Computed values

When Hg2AuAgS2 (space group P-1) is calculated with HSE03 (remark: doubtful: it includes the strain energy of another functional's geometry), the AuHgS–AgHgS mixing energy (C2/m endmembers as reference) is -4.582 meV atom⁻¹.